Computed values

V_S + H near the interface of amorphous HfO2 on single-layer MoS2, located in the single layer of MoS2, 1.5 Å off interface #1 / r2SCAN+rVV10 (remark: one site in one model; the passivant doesn't stay bonded at the defect; its depth differs with its charge; not checked against measurements) / binding energy (positive if bound) relative to interstitial H 0.2 Å into the amorphous HfO2 (Fermi level at the VBM of monolayer MoS2) 0.03 eV / binding energy (positive if bound) relative to interstitial H 0.2 Å into the amorphous HfO2 (Fermi level at mid-gap of monolayer MoS2) 0.03 eV